Simulation summary

transition-state theory on r²SCAN+rVV10 gives one HCl molecule in a-TiSi2O6 (at one cell's bottleneck, in a ring of 1 Ti, 7 Si and 8 O atoms, centred 1.75 Å from the nearest atom of the undisturbed glass, closest contact H to O 1.73 Å) (remark: not checked against measurements; a learned potential made the glass; for the intact gas, which may also react with the glass; uncertain by an order of magnitude or more; a real film may be far more permeable) a log_10 of the 200 °C dilute-gas permeability through that cell, expressed in mol s⁻¹ m⁻¹ Pa⁻¹ of -29.4, a log_10 of the 400 °C dilute-gas permeability through that cell, expressed in mol s⁻¹ m⁻¹ Pa⁻¹ of -25.3 and a log_10 of the 900 °C dilute-gas permeability through that cell, expressed in mol s⁻¹ m⁻¹ Pa⁻¹ of -21.0.
transition-state theory on r²SCAN+rVV10 predicts that one HF molecule in borosilicate glass with a 4:15 molar ratio of boron to silicon (model composition Si30B8O72) (at one cell's bottleneck, in a ring of 6 Si, 1 B and 7 O atoms, centred 2.13 Å from the nearest atom of the undisturbed glass, closest contact H to O 1.59 Å) (remark: not checked against measurements; the glass is a bond-switching model; may hold only below about 10^3 Pa; one of the path's saddles is unconfirmed, so the barrier may be too low; uncertain by an order of magnitude or more; a real film may be far more permeable) has a log_10 of the 25 °C dilute-gas permeability through that cell, expressed in mol s⁻¹ m⁻¹ Pa⁻¹ of -15.6.
transition-state theory on r²SCAN on r²SCAN+rVV10 geometries predicts that one Kr atom in amorphous Sc2O3 (remark: not checked against measurements; a learned potential made the glass; uncertain by an order of magnitude or more; a real film may be far more permeable; in some cells a lower path may be missing, or counted from a lower form of the glass, or one of the path's saddles is unconfirmed, so the barrier may be too low) has a decadic logarithm of the gas permeability coefficient in mol/(m s Pa), low-concentration limit, 25 °C, median of 5 model cells of -120.4, a decadic logarithm of the gas permeability coefficient in mol/(m s Pa), low-concentration limit, 200 °C, median of 5 model cells of -81.1 and a decadic logarithm of the gas permeability coefficient in mol/(m s Pa), low-concentration limit, 400 °C, median of 5 model cells of -61.3.
transition-state theory on r²SCAN+rVV10 predicts that one He atom in a-Ta3N5 (at one cell's bottleneck, in a ring of 4 Ta and 4 N atoms, centred 1.84 Å from the nearest atom of the undisturbed glass, closest contact He to N 2.04 Å) (remark: not checked against measurements; a learned potential made the glass; bonds of the glass change; uncertain by an order of magnitude or more; a real film may be far more permeable) has a log_10 of the 25 °C dilute-gas permeability through that cell, expressed in mol s⁻¹ m⁻¹ Pa⁻¹ of -46.7, a log_10 of the 200 °C dilute-gas permeability through that cell, expressed in mol s⁻¹ m⁻¹ Pa⁻¹ of -34.5 and a log_10 of the 400 °C dilute-gas permeability through that cell, expressed in mol s⁻¹ m⁻¹ Pa⁻¹ of -28.3.
transition-state theory on r²SCAN+rVV10 predicts that one Xe atom in amorphous H12Si108 (a-Si:H, 10 at.% H) (at one cell's bottleneck, in a ring of 15 Si atoms, centred 1.26 Å from the nearest atom of the undisturbed glass, closest contact Xe to H 2.64 Å) (remark: not checked against measurements; a learned potential made the glass; uncertain by an order of magnitude or more; a real film may be far more permeable) has a log_10 of the 25 °C dilute-gas permeability through that cell, expressed in mol s⁻¹ m⁻¹ Pa⁻¹ of -93.1, a log_10 of the 200 °C dilute-gas permeability through that cell, expressed in mol s⁻¹ m⁻¹ Pa⁻¹ of -64.0 and a log_10 of the 400 °C dilute-gas permeability through that cell, expressed in mol s⁻¹ m⁻¹ Pa⁻¹ of -49.3.
transition-state theory on r²SCAN+rVV10 predicts that one Kr atom in fluorinated silicate glass (SiOF) containing 7 at.% F (Si36F8O68 cell) (at one cell's bottleneck, in a ring of 10 Si and 10 O atoms, centred 1.65 Å from the nearest atom of the undisturbed glass, closest contact Kr to F 2.71 Å) (remark: not checked against measurements; the glass is a bond-switching model; uncertain by an order of magnitude or more; a real film may be far more permeable) has a log_10 of the 200 °C dilute-gas permeability through that cell, expressed in mol s⁻¹ m⁻¹ Pa⁻¹ of -28.8, a log_10 of the 400 °C dilute-gas permeability through that cell, expressed in mol s⁻¹ m⁻¹ Pa⁻¹ of -24.5 and a log_10 of the 900 °C dilute-gas permeability through that cell, expressed in mol s⁻¹ m⁻¹ Pa⁻¹ of -20.1.
transition-state theory on r²SCAN+rVV10 predicts that one Cl2 molecule in a-GeS2 (remark: not checked against measurements; a learned potential made the glass; for the intact gas, which may also react with the glass; uncertain by an order of magnitude or more; a real film may be far more permeable; in some cells the gas reacts beyond the saddle, or the barrier is only a lower bound for its path, or one of the path's saddles is unconfirmed, so the barrier may be too low) has a decadic logarithm of the gas permeability coefficient in mol/(m s Pa), low-concentration limit, 200 °C, median of 5 model cells of -22.6 and a decadic logarithm of the gas permeability coefficient in mol/(m s Pa), low-concentration limit, 400 °C, median of 5 model cells of -20.5.